We ran r²SCAN+rVV10//rev-vdW-DF2 on NO on Ru(0001) with 3.1 Me-amd nm⁻² preadsorbed (1.59 nm² cell, Me-amd: N,N'-dimethylacetamidinate) (remark: the same calculation in rev-vdW-DF2 missed its lab check on clean surfaces; the layer rearranges into a higher form than its reference, and a lower one may exist) and found that its adsorption energy, with more negative values meaning stronger binding is -3.24 eV.